DFT results

AlAg2 (space group P21/m)
functional: DFT-r2SCAN
spectral width of the hyperbolic regime: 0.00 eV
mean imaginary part of the interband dielectric function from 800 to 2500 nm: 40

K3AuI (space group P21/m)
functional: r2SCAN+rVV10
spectral width of the hyperbolic regime: 0.27 eV
mean imaginary part of the interband dielectric function from 800 to 2500 nm: 6.5

Rh2Nb4Ta5 (space group C2/m)
functional: DFT-r2SCAN
spectral width of the hyperbolic regime: 0.00 eV
mean imaginary part of the interband dielectric function from 800 to 2500 nm: 69

Cu3Ca4Si (space group Pmm2)
functional: DFT-r2SCAN
spectral width of the hyperbolic regime: 0.00 eV
mean imaginary part of the interband dielectric function from 800 to 2500 nm: 26

Au8PdY2 (space group Immm)
functional: DFT-r2SCAN
spectral width of the hyperbolic regime: 0.00 eV
mean imaginary part of the interband dielectric function from 800 to 2500 nm: 32

OsScBaO6 (space group P312)
functional: DFT-r2SCAN
spectral width of the hyperbolic regime: 0.00 eV
mean imaginary part of the interband dielectric function from 800 to 2500 nm: 0.48

Zn3Pt4Zr (space group Pmma)
functional: DFT-r2SCAN
spectral width of the hyperbolic regime: 0.00 eV
mean imaginary part of the interband dielectric function from 800 to 2500 nm: 38

In3Sr (space group Pmmn)
functional: DFT-r2SCAN
spectral width of the hyperbolic regime: 0.38 eV
mean imaginary part of the interband dielectric function from 800 to 2500 nm: 39

GaIn4Mg (space group Pmmm)
functional: DFT-r2SCAN
spectral width of the hyperbolic regime: 0.00 eV
mean imaginary part of the interband dielectric function from 800 to 2500 nm: 79

Zn3Cu3Rh2 (space group Pmmm)
functional: DFT-r2SCAN
spectral width of the hyperbolic regime: 0.00 eV
mean imaginary part of the interband dielectric function from 800 to 2500 nm: 21

SnBi2Ag3Se6 (space group C2/m)
functional: DFT-r2SCAN
spectral width of the hyperbolic regime: 0.00 eV
mean imaginary part of the interband dielectric function from 800 to 2500 nm: 8.0

TaV4Mo5 (space group P4/mmm)
functional: DFT-r2SCAN
spectral width of the hyperbolic regime: 0.00 eV
mean imaginary part of the interband dielectric function from 800 to 2500 nm: 34